DFT results

| Compound | Space group | Method | Remark | E_mix (ref. BPO₄ and BPS₄, both I-4) [meV per atom] |
|---|---|---|---|---|
| BPS2O2 | C2 | LDA | doubtful: the cell and its end members may not have kept one structure | 151.0 |